At the PET-OMat-S (machine-learned potential) level, GeHf$_2$SiSb$_2$ (space group P$\bar{4}$m2) shows a heat of formation of -0.5 eV atom⁻¹.

According to DFT (PBEsol), Mg2ZnSSe2 (space group Imm2) has a heat of formation of -1.1 eV atom⁻¹.

According to AM05, Sc$_2$HfC$_2$ (space group Immm) has a heat of formation of -0.6 eV atom⁻¹.

At the DFT (PBEsol) level, ScAsS (space group P4/nmm) shows a heat of formation of -1.4 eV atom⁻¹.

At the HSE06 hybrid DFT level, MgTa$_2$Zr (space group P4mm) (remark: doubtful: it includes the strain energy of another functional's geometry) shows a heat of formation of 0.2 eV atom⁻¹.

According to DFT-LDA, PbSnSSe (space group R3m) (remark: doubtful: it includes the strain energy of another functional's geometry) has a heat of formation of -0.5 eV atom⁻¹.

According to DFT-LDA, BaMgGaSn$_2$ (space group I$\bar{4}$m2) (remark: doubtful: it includes the strain energy of another functional's geometry) has a heat of formation of -0.5 eV atom⁻¹.

At the PET-MAD-S 1.6 (machine-learned potential) level, CaLa$_2$Se$_4$ (space group Fd$\bar{3}$m) shows a heat of formation of -2.2 eV atom⁻¹.

At the MACE-MPA-0 (machine-learned potential) level, MgCd$_6$O$_7$ (space group Imm2) shows a heat of formation of -1.4 eV atom⁻¹.

At the r2SCAN meta-GGA level, Sn4CdSeTe4 (space group R3m) shows a heat of formation of -0.3 eV atom⁻¹.

According to BEEF-vdW, ordered PbSe$_{0.75}$Te$_{0.25}$ (space group R3m) has a heat of formation of -0.4 eV atom⁻¹.

At the DFT-LDA level, Pt$_3$Zn (space group P4/mmm) shows a heat of formation of -0.3 eV atom⁻¹.